Compound & Space group & System & Functional & Result \\
\hline
ScGaAlN3 & Imm2 & - & evGW@r²SCAN & computed smallest direct gap 4.010 eV \\
Ag1 Cl6 Cs2 Rh1 & P-3m1 & biaxial ε∥ = +1%, (10-10) plane & r²SCAN & energy relative to the unstrained cell 0.432 meV/atom; mean in-plane stress, positive in tension 0.233 GPa \\
Ga1 N6 Sc5 & P2/m & - & GGA-PBEsol & bulk modulus 212 GPa \\
Al1 In5 P6 & P3m1 & - & r²SCAN+SOC & mean electron effective mass 0.11 electron masses \\
Cd1 Cu3 O6 Zn2 & P3m1 & - & GGA-PBEsol & formation energy -0.83 eV per atom \\
Ga4InN5 & Immm & - & vdW-DF2 & volume 11.3 Å³ per atom \\
CsLi2CeCl6 & R-3 & - & GGA-PBEsol & volume 31.3 Å³ per atom \\
Ba1 Cd1 Se2 & P63/mmc & - & HSE12+SOC & bulk modulus 51 GPa \\